Computed values

[hybrid DFT (HSE06)] monoclinic NaOH [P21/m], +1.5% uniaxial strain along [010]: calculated minimum direct band gap = 4.803 eV